Computed values

Compound & Symmetry & System & Method & Result \\
\hline
Rb2KAt3 (11-20) & P-3m1 & 10.4 Å thin film & rev-vdW-DF2 & electron affinity 2.56 eV \\
Nb5Sn & Cmmm & (100) surface, 6.9 Å film & DFT-HSE06 & work function φ 4.71 eV \\
PdCuAgAu5 & C2/c & - & EAM (force field) & Hill-averaged shear modulus G_H 35.28 GPa; E_VRH 98.65 GPa; maximum zone-centre phonon frequency ω_max of the modelled cell 179.7 cm^-1; PdCuAu6–PdCuAg6 mixing energy (I4/mmm endmembers as reference) -0.711 meV/atom; polycrystalline Poisson's ratio ν (Hill average) 0.398; longitudinal sound speed in the polycrystalline material 3.571 km/s \\
Sr4Zn (101) & I4/m & 3.7 Å thin film & DFT-PBEsol & density of states within about 0.2 eV of the Fermi energy 1.189 states/eV per atom \\